Computed values

When gaseous InCl2(dmae) (name: dichloro(2-dimethylaminoethoxo)indium) is calculated with binary-encounter-Bethe (BEB) theory on Hartree-Fock orbitals with an ωB97M-V threshold (remark: this method missed its lab check), the peak total electron-impact ionization cross section is 22.5 Å².
We ran binary-encounter-Bethe (BEB) theory on G0W0 levels//ωB97X-D3(BJ) on gaseous SiMe3(dmp) (name: (3-dimethylaminopropyl)trimethylsilane) (remark: this method missed its lab check) and found that its peak total electron-impact ionization cross section is 30.7 Å².